Mg3Nb6O11 (P-3m1) by DD-r2SCANH with spin-orbit coupling -> offset of the lowest direct gap above the band gap computed with DD-r²SCANH 0.50 eV